First-principles data

Q: What does optPBE-vdW give for the V_{Mo}⁰ defect in Ti₆MoCu (space group I4/mmm) (vs. pure elements, 32 atoms/cell) (remark: doubtful: it includes the strain energy of another functional's geometry)?
A: The E_form is 1.13 eV.

Q: What does MS1 give for the Hfᵢ⁰ defect in Li₂CaHfF₈ (space group I4̄) (vs. pure elements, 24 atoms/cell) (remark: doubtful: it includes the strain energy of another functional's geometry)?
A: The E_form is 5.64 eV.

Q: What does SevenNet-l3i5 (machine-learned potential) give for the Oᵢ⁰ defect in KTe₃O₆F (space group R3̄) (vs. pure elements, 44 atoms/cell)?
A: The E_form is 0.46 eV.

Task: estimate the r²SCAN+rVV10 result for the V_{Se}⁰ defect (site 1 of 7) in TaW₃SSe₇ (space group Pm) (vs. pure elements, 24 atoms/cell).
Answer: E_form 3.48 eV

Task: estimate the BLYP result for the V_{Cu}⁰ defect (site 2 of 3) in AuCu₅Zn₂ (space group Pbam) (vs. pure elements, 32 atoms/cell) (remark: doubtful: it includes the strain energy of another functional's geometry).
Answer: E_form 0.37 eV

Task: estimate the r²SCAN result for the Brᵢ⁰ defect in Cs₃RbBr₄ (space group I4/mmm) (vs. pure elements, 32 atoms/cell).
Answer: E_form 0.75 eV

Task: estimate the r²SCAN+SOC result for a neutral Pt vacancy (site 2 of 2) in Ti2Pt2SSe7 (space group P3m1) (36-atom cell, from the pure elements) (remark: doubtful: it includes the strain energy of another functional's geometry).
Answer: E_form 3.38 eV

Task: estimate the vdW-DF3-opt1 result for the Geᵢ⁰ defect in SnGeSi₄ (space group P3̄m1) (vs. pure elements, 36 atoms/cell) (remark: doubtful: it includes the strain energy of another functional's geometry).
Answer: E_form 2.76 eV

Q: What does r²SCAN+D3(BJ)-ATM give for the V_{O}⁰ defect (2-fold site) in La₂Zr₂O₅Te₂ (space group I4/mmm) (vs. pure elements, 33 atoms/cell)?
A: The E_form is 6.75 eV.

Q: What does r²SCAN+D3(BJ) give for the V_{S}⁰ defect (site 3 of 4) in Hf₂ZrTaS₈ (space group P2/m) (vs. pure elements, 24 atoms/cell)?
A: The E_form is 4.55 eV.

Task: estimate the r²SCAN result for a neutral Al vacancy in Ga2AlNAs2 (space group Cm) (36-atom cell, from the pure elements).
Answer: E_form 4.36 eV

Task: estimate the r²SCAN result for the V_{In}⁰ defect in Y₅Ag₂In (space group I4/mcm) (vs. pure elements, 32 atoms/cell).
Answer: E_form 2.64 eV

Q: What does BLYP give for the Li_{Hf}⁰ defect in Cs₂Li₂HfSe₄ (space group C222) (vs. pure elements, 36 atoms/cell) (remark: doubtful: it includes the strain energy of another functional's geometry)?
A: The E_form is 5.01 eV.

Task: estimate the PBEsol result for the V_{In}⁰ defect (site 3 of 4) in In₄Ga₂AlAs₇ (space group R3m) (vs. pure elements, 56 atoms/cell) (remark: doubtful).
Answer: E_form 2.66 eV

Q: What does PBEsol give for the V_{In}⁰ defect (site 2 of 3) in In₃Al₂N₃As₂ (space group Cm) (vs. pure elements, 30 atoms/cell)?
A: The E_form is 3.53 eV.

Q: What does PET-OMat-S (machine-learned potential) give for the Ge_{U}⁰ defect in scheelite-type UGeO₄ (vs. pure elements, 24 atoms/cell)?
A: The E_form is 5.42 eV.